Calculations on interstitial F in loosely packed, low-density amorphous InGaZnO4 (5.53 g/cm³) (fluoride site at q = -1, bond lengths F–Ga 2.00 Å and F–In 2.20 Å, EF at the CBM, referenced to ½F2) with DD-PBE0 (remark: a learned potential made the glass; not checked against measurements; one site in one model) yield a formation energy (charge -1) of -3.61 eV.

With r2SCAN+rVV10, we obtain for the etch step *AlF + HF(g) → *AlF-F + H (on 1 N) (HF splitting its H-F bond) on AlN(0001), with three F for every four top Al atoms (1.00 nm² cell, site where one nitrogen atom initially has bonds of 1.91, 1.91, 1.91 and 1.91 Å to aluminum) (remark: the polar slab has an unscreened field; the saddle covers only a later part of the step) a zero-point correction to the activation barrier (from the adsorbed state) of -0.07 eV and a zero-point correction to the transition-state energy (relative to the separated reactants) of 0.00 eV.